Simulation summary

RPBE//r²SCAN+rVV10 predicts that the reaction MoO2Br2 → MoOBr2* + O* on bare Ru(0001) surface (1.01 nm² cell) (remark: not checked against measurements; a structure isn't fully relaxed; other bonds change too) has a reaction energy (from the separated reactants to the adsorbed products, with the surface annealed) of -1.27 eV.

rev-vdW-DF2//r²SCAN+rVV10 predicts that the reaction MoOCl4 → MoOCl3* + Cl* at a full inhibitor layer of butanal (bound by butanal → C4H7O* + ½ H2; 5.9 per nm²) on bare Mo(110) surface (1.54 nm² cell) (remark: not checked against measurements; the inhibitors move aside, over an unknown barrier) has a reaction energy (from the separated reactants to the adsorbed products) of -0.71 eV.